{"formula": "Th2HfZr3Se6S6", "sg": "Pm", "xc": "r²SCAN+rVV10", "calculated E_gap [eV]": 0.63}
{"formula": "Hf1 La2 Ni1 O6", "sg": "P21/c", "xc": "r²SCAN+U+rVV10", "ΔH_f [eV/atom]": -3.35}
{"formula": "Ir1 O6 Sc2 Sr1", "sg": "P21/c", "case": "spin polarization neglected", "xc": "r2SCAN", "ΔH_f [eV/atom]": -2.78}
{"formula": "Ni1 Sn1 Ta1(100) slab", "sg": "F-43m", "case": "spin polarization neglected", "xc": "r2SCAN", "surface energy [J m-2]": 1.58}